Calculated properties

formula, space group, system, functional, remark, result
BaMn2SbAs, I4mm, -, r2SCAN, not the ground state; doubtful: it relaxed to a cell whose proportions differ from the given one's by over 8%, density of states within about 0.2 eV of the Fermi energy 0.552 states/eV per atom; electron spin polarization in an energy window around EF -36.33 %; maximum local spin moment 4.224 μB
monoclinic ZrWSn2S8, C2/m, -, PET-MAD-S 1.6 (machine-learned potential), -, isotropic shear modulus μ (Hill approximation) 24.81 GPa; VRH-averaged elastic modulus E 61.08 GPa; Poisson's ratio νH in the Hill approximation 0.231; polycrystalline longitudinal sound velocity 3.955 km/s; transverse sound velocity vt of the polycrystalline aggregate 2.340 km/s; Debye temperature (elastic) 269.5 K
tetragonal Cu2ZnI4, P-42m, -, GFN1-xTB (tight binding), -, volume per atom 32.8 Å³ per atom
hexagonal titanium monoarsenide (TiAs), P-6m2, under biaxial strain of -2% in the (0001) plane, HSE06, -, wavenumber of the lowest-lying optical phonon at the Brillouin zone centre (negative if imaginary) 263.4 cm-1